Calculated properties

Mn₄KNCl₆ in Pma2 by HSE06 -> calculated E_gap 3.87 eV
MnV3(OH)12 in P1 by r²SCAN+U+rVV10 -> calculated E_gap 0.42 eV